Simulation summary

Li3Mn2Sb3O12 (P1)
functional: r²SCAN+U
remark: the magnetic order is undecided
total magnetic moment per atom: 0.10 μ_B/atom